| compound | symmetry | case | method | remark | result | experiment |
|---|---|---|---|---|---|---|
| ScInS3 | P21/m | sheet, 1 layer | HSE06+D3 | - | energy of cleavage 0.21 J/m2 | - |
| Pd<sub>6</sub>Sn<sub>2</sub>Si(10-10) surface | P-62m, hexagonal | 12.0 Å slab | r2SCAN | - | avg. NN distance r<sub>NN</sub> 2.532 angstrom; slab thickness between the outermost nuclei 10.18 angstrom; minimum nearest-neighbour distance 2.401 angstrom | - |
| AuAg<sub>5</sub> | Pm, monoclinic | - | vdW-DF | - | D(E) averaged from about 0.4 eV below to about 0.4 eV above E<sub>F</sub> 0.274 states/eV per atom | - |
| CaZnAsCl | R-3m | sheet, 2 layers | r2SCAN+D3(BJ) | - | energy of cleavage 0.24 J/m2 | - |
| La<sub>2</sub>Pd<sub>3</sub>AgP<sub>4</sub> | C222, orthorhombic | Au<sub>Pd</sub> (4-fold site), 1 of 9 replaced | r2SCAN | - | substitution energy E<sub>sub</sub> 0.78 eV | - |
| AcSCl(110) surface | F-43m, cubic | 7.4 Å slab | r2SCAN | - | E<sub>vac</sub> − E<sub>VBM</sub> 4.91 eV | - |
| VMo4 | C2/m | (001) surface, 5.3 Å film | LDA | - | D(E) averaged from about 0.2 eV below to about 0.2 eV above E<sub>F</sub> 1.026 states/eV per atom | - |
| Th<sub>2</sub>Pd<sub>2</sub>In | P4/mbm, tetragonal | - | HSE03 | - | theoretical energy band gap 0.00 eV | - |
| MoIr<sub>2</sub>Co | I4/mmm, tetragonal | - | r2SCAN | - | D(E) averaged from about 0.2 eV below to about 0.2 eV above E<sub>F</sub> 0.535 states/eV per atom; avg. Fermi velocity v<sub>F</sub> 4.997 10⁵ m/s; degree of spin polarisation around E<sub>F</sub> -8.62 %; maximum local spin moment 1.782 μB | - |
| SrAg<sub>2</sub>GaSn(010) surface | Imm2, orthorhombic | 4.5 Å slab | r2SCAN | - | surface energy per unit area 0.79 J/m2 | - |
| gallium(I) tetrachloroaluminate (GaAlCl<sub>4</sub>) | P2<sub>1</sub>/c, monoclinic | - | B1WC | - | theoretical largest gap near E<sub>F</sub> 5.285 eV; theoretical energy gap between occupied and unoccupied states 5.285 eV | - |
| SrSnS<sub>2</sub>(100) surface | Pmn2<sub>1</sub>, orthorhombic | 10.4 Å slab | HISS | - | theoretical energy band gap 1.11 eV | - |
| MgO2 | Pa-3 | Nb substituting for Mg, 1 in 8 | LDA | - | net spin magnetic moment per cell 2.998 μB; maximum local spin moment 0.443 μB | - |
| bcc gold | - | - | r2SCAN | - | a-axis lattice constant 3.279 angstrom; ρ<sub>calc</sub> 18.55 g/cm^3; avg. NN distance r<sub>NN</sub> 2.840 angstrom; mean interatomic distance between gold and its 8 nearest neighbouring atoms 2.840 angstrom | Au (Fm-3m): density = 19 g/cm³ (rounded to integer) |
| Ti2Rh3 | I4/mmm | (001) surface, 7.5 Å film | HSE12 | - | theoretical energy band gap 0.00 eV | - |
| YSi<sub>3</sub> | I4/mmm, tetragonal | Yb<sub>Y</sub> (site 1 of 2), 1 of 8 replaced | PBEsol | doubtful | substitution energy E<sub>sub</sub> 0.03 eV | - |
| K2PtCl6-type potassium hexachlorotitanate(111) surface | - | 5.6 Å slab | PBEsol | - | E<sub>vac</sub> − E<sub>VBM</sub> 6.85 eV | - |
| TaNb2Mo5 | I4/mmm | - | HSE06 | - | theoretical energy band gap 0.00 eV | - |
| Hf<sub>2</sub>Nb<sub>2</sub>CN<sub>3</sub> | P4/mmm, tetragonal | neutral Nb<sub>Hf</sub> (next to 2 C and 4 N), supercell size: 32 atoms, reference: pure elements | PET-OMAD-S (machine-learned potential) | - | formation energy 1.26 eV | - |
| PdCu2 | I4/mmm | - | r2SCAN | - | V/N 12.6 Å^3/atom | - |
| Cr<sub>3</sub>Fe<sub>3</sub>GeAs<sub>2</sub> | P31m, trigonal | Mn<sub>Fe</sub>, 1 of 9 replaced | HSE12s | doubtful: the cell isn't fully relaxed | D(E) averaged from about 0.4 eV below to about 0.4 eV above E<sub>F</sub> 0.232 states/eV per atom; degree of spin polarisation around E<sub>F</sub> 57.14 %; net spin magnetic moment per cell 67 μB; maximum local spin moment 4.309 μB | - |
| Fe6CoPt2Ni | P4mm | Cu substituting for Fe (next to 4 Fe and 8 Pt), 16.7% Cu | LDA | - | D(E) averaged from about 0.4 eV below to about 0.4 eV above E<sub>F</sub> 1.002 states/eV per atom; degree of spin polarisation around E<sub>F</sub> -25.19 %; net spin magnetic moment per cell 15.63 μB; maximum local spin moment 2.714 μB | - |
| SrIrRh<sub>2</sub>Ga<sub>4</sub> | R-3m, rhombohedral | - | PBEsol | - | bulk elastic modulus 99 GPa | - |
| Mo3Ge2Si4 | I4/mmm | (110) surface, 9.1 Å film | PBEsol | - | surface energy per unit area 2.24 J/m2 | - |
| YAl<sub>6</sub> | P4/nbm, tetragonal | neutral O<sub>i</sub>, calculated in a cell of 28 atoms | r2SCAN | - | largest displacement magnitude among host-lattice atoms 0.299 angstrom | - |
| Hf<sub>2</sub>Nb<sub>16</sub>C<sub>15</sub> | P1, triclinic | pair in the close arrangement | HSE06 | - | D(E) averaged from about 0.4 eV below to about 0.4 eV above E<sub>F</sub> 0.258 states/eV per atom | - |
| V<sub>9</sub>Ir(100) surface | C2/m, monoclinic | 12.0 Å slab | PBEsol | - | surface energy per unit area 3.47 J/m2 | - |
| Si<sub>2</sub>CGe | Cm, monoclinic | - | r2SCAN | - | a-axis lattice constant 5.991 angstrom; unit-cell parameter b 3.459 angstrom; c-axis lattice parameter 23.55 angstrom | - |
| Gd2S3-type yttria(001) surface | - | 19.2 Å slab | PBEsol | - | E<sub>vac</sub> − E<sub>VBM</sub> 3.96 eV | - |
| Na<sub>2</sub>ZnSn<sub>2</sub>S<sub>6</sub> | Fdd2, orthorhombic | In<sub>Sn</sub>, 1 of 8 replaced | r2SCAN | - | substitution energy E<sub>sub</sub> 0.81 eV | - |
| Hf<sub>6</sub>AlAs<sub>2</sub> | P-62m, hexagonal | - | PBEsol | - | elastic constant C<sub>33</sub> 191.1 GPa; elastic constant C<sub>44</sub> 85.50 GPa; frequency of the highest optical mode at Γ in the computed cell 444.1 cm^-1; Hill-averaged Poisson ratio 0.273; polycrystalline longitudinal elastic wave velocity v<sub>l</sub> 4.411 km/s; polycrystalline transverse sound velocity 2.465 km/s | - |
| CoIn<sub>8</sub> | P31m, trigonal | - | r2SCAN | - | a-axis lattice constant 7.760 angstrom; c-axis lattice parameter 4.035 angstrom | - |